HSE gives orthorhombic Li₂ZnGeS₄ (Pmn2₁) a theoretical minimum direct band gap of 3.503 eV and a harmonic mean of the directional hole effective masses of 0.817 m0. In the lab, Li2ZnGeS4 (β, monoclinic, Pc) shows a band gap of 3.49 eV. DFT-LDA predicts that C$_{6}$H$_{9}$N$_{3}$S$_{2}$ (P2$_{1}$) (at a pressure of 1.5 GPa) has a theoretical minimum direct band gap of 1.843 eV. DD-r2SCANH gives YbBiO4 (I41/amd) (on the lattice of YbVO4) (remark: 4f levels left out) a theoretical minimum direct band gap of 3.099 eV. HSE gives MgZrN$_{2}$ (P3m1) a theoretical minimum direct band gap of 4.184 eV, a harmonic mean of the directional hole effective masses of 0.545 m0, a G$_{VRH}$ of 75.05 GPa, a Hill Young's modulus E$_{H}$ of 197.8 GPa, a stiffness matrix element C11 of 351.2 GPa and a stiffness matrix element C12 of 133.0 GPa. HSE gives CsBrI$_{6}$ (C2/m) a theoretical minimum direct band gap of 1.836 eV. LC-ωPBE predicts that ZnAs$_{2}$Te (R3m) has a theoretical minimum direct band gap of 4.752 eV. GGA-PBEsol predicts that BaSn2Te3 (P-3m1) (+2.4% uniaxial strain along [0001], other dimensions held) has a theoretical minimum direct band gap of 0.591 eV. HSE gives YBO$_{2}$Se (Cmc2$_{1}$) (+1.2% uniaxial deformation along [010]) a theoretical minimum direct band gap of 3.882 eV, an energy difference ΔE with respect to the unstrained lattice of 0.430 meV/atom and an axial stress under uniaxial loading (tensile positive) of 0.746 GPa.